First-principles data

half-Heusler LiGaSi, mobile electrons
functional: r2SCAN + SOC
remark: The undoped crystal's own electrons and holes change the coefficient by 10 μV/K or more up to 10¹⁹ per cm³ at 600 K and up to 10²⁰ at 900 K, and the second set's often at heavier doping and lower temperature too. Those values, of which some even have their sign reversed, hang on the gap, and on giving electrons and holes the same relaxation time. r2SCAN usually makes a gap too narrow. HSE06 gives these bands a gap of 0.54 eV
peak relaxation-time-normalized power factor at 600 K with S at least 100 μV K⁻¹ in absolute value: 37 ×10¹⁰ W/(m K² s)